First-principles data

formula & symmetry & case & measured & functional & computed band gap [eV] \\
\hline
Bi$_{2}$S$_{3}$ & R$\bar{3}$m & uniaxial strain ε = +2% along [11$\bar{2}$0] & unstrained Bi2S3 (Pnma): band gap = 1.3 eV (direct) & r²SCAN+D3(BJ) & 0.8 \\